Computed values

SiF₂ adsorbed on Ru(0001)-(2×2)-O with 0.25 ML O in hcp hollows, coverage 0.99 per nm², intact; r²SCAN+rVV10 (remark: a bond of the surface opens); closest bonding distance of adsorbate Si to surface Ru 2.39 Å; closest bonding distance of adsorbate Si to surface O 1.67 Å; largest change in silicon-fluorine bond length on adsorption -0.006 Å